Simulation summary

CuC5N2H5I(110) surface (P-1, triclinic), terminated by I over H by r2SCAN+rVV10 => calculated gap at face 0.62 eV
antiperovskite BiMg3N, N_{i} by hybrid DFT (HSE06) => transition level above valence band (0/-1) 0.40 eV, transition level below conduction band (0/-1) 0.86 eV
LaSc0.625V0.375O3 (Pnma, orthorhombic), random substitutional alloy by r2SCAN+U => mixing energy 6.6 meV/atom, interaction parameter 0.141 eV per shared site, density 6.03 g/cm³, volume above Vegard's law 0.2 %
cadmium diiodide (P-3m1, trigonal) by r2SCAN+rVV10 => layer electron affinity 3.73 eV, layer thickness between outermost nuclei 3.44 Å, layer strain when freed 0.0 %, layer spacing in the crystal 6.89 Å, shortest contact between layers 4.24 Å
BNbNi(010) surface (Cmcm, orthorhombic), terminated by Ni over Nb by DFT (r2SCAN) => outer atoms move out from slab middle (Ni) -0.05 Å
CaS4Y2 (Pnma, orthorhombic), F_{S}, 4c site (0.03, 0.25, 0.88), most favorable growth conditions for this defect by r2SCAN with HSE06 band edges (remark: further charges may be stable) => formation energy with Fermi level in mid gap -0.10 eV
F7SrTa(10-1) surface (P21/m, monoclinic), terminated by F over 2 F by DFT (r2SCAN) => outer atoms move out from slab middle (F) -0.19 Å
ordered MoSe1.5S0.5 (P3m1, trigonal), Nb_{Mo}, 1a (0, 0, 0), allowed μ_i giving the lowest defect ΔH_f by r2SCAN+rVV10 with HSE06 band edges => formation energy with Fermi level at valence band top (charge 0) 0.19 eV, formation energy with Fermi level at valence band top (charge -1) 0.28 eV
Ca2Au3GaAl4 (P-4m2), (001) surface, ending in Ca over Au by DFT (r2SCAN) => work function 2.49 eV
AlAs3Sr3(100) surface (Cmce, orthorhombic), terminated by 2 Sr over 2 As by r2SCAN+rVV10 => tensile surface stress averaged over directions 0.8 N/m
Ba3P4Zn2(100) surface (C2/m, monoclinic), terminated by P over Zn by r2SCAN+rVV10 => outer atoms move out from slab middle (P) 0.13 Å
HgRb6Se4(10-11) surface (P63mc, hexagonal), terminated by a half-occupied layer of Rb over Rb and Rb3Se2 and, on the other side, terminated by a half-occupied layer of Rb over Se by r2SCAN+rVV10 => mean surface energy 0.38 J/m², mean tensile surface stress averaged over directions 0.0 N/m